TlTaSe3 (space group Pnma), (001) surface, 7.4 Å film
functional: HISS
calculated smallest direct gap: 1.489 eV

Cd3 S2 Te1(100) surface (space group Imm2), 6.4 Å film
functional: HISS+SOC
calculated smallest direct gap: 2.832 eV

ordered In0.25Al0.75As0.75Sb0.25 (space group Cm)
functional: HISS
calculated smallest direct gap: 1.862 eV
hole mass (harmonic mean over directions): 0.228 m_e

Cl2 Cu1 Li4 N1(100) surface (space group Immm), 9.0 Å film
functional: PBEsol+U
remark: doubtful: the gap is so narrow that the bands may be crossed or inverted
calculated smallest direct gap: 0.040 eV